First-principles data

When the F_O–V_O pair in monoclinic hafnium dioxide (O sites: CN = 4 to Hf, d_avg = 2.20 Å, and CN = 3 to Hf, d_avg = 2.08 Å, M = 0 μB (q = -1), 1 μB (q = -2)) is calculated with HSE06 + one-dimensional multiphonon theory (remark: a lower electronic state was found; such values missed their lab check badly, and real capture can be far faster), the direct multiphonon capture cross-section at 300 K (electron capture at charge -1) is 7.4e-18 cm², the direct multiphonon capture cross-section at 150 K (electron capture at charge -1) is 2e-19 cm², the direct multiphonon capture cross-section at 450 K (electron capture at charge -1) is 4e-17 cm², the direct multiphonon capture coefficient at 300 K (electron capture at charge -1) is 7e-11 cm³/s and the activation energy of the capture cross-section near 300 K (electron capture at charge -1) is 0.12 eV.

We ran HISS + one-dimensional multiphonon theory with HSE06 coupling on the B_Si–H_i pair in β-trisilicon tetranitride (spin magnetic moments of 1 and 0 μB in charge states -1 and -2, respectively, metastable in charge state -2) (remark: one charge is never the lowest (negative U); it has rearranged away from the named sites; the pair isn't bound at some charges; one vibration describes it poorly; from an extrapolated curve; other routes probably dominate; depends on where the coupling is taken; such values missed their lab check badly, and real capture can be far faster) and found that its direct multiphonon capture cross-section at 300 K (hole capture at charge -2) is 1.6e-16 cm².

We ran DD-r2SCAN + one-dimensional multiphonon theory with HSE06 coupling on Sc on Ga's site next to a vacancy of N in wurtzite GaN [P63mc] (net spin 0 μB at charge +3 and 1 μB at charge +2, in a metastable form at charge +3) (remark: the pair isn't bound at some charges; the repulsion is overstated; such values missed their lab check badly, and real capture can be far faster) and found that its direct multiphonon capture cross-section at 300 K (hole capture at charge +2) is 1e-19 cm².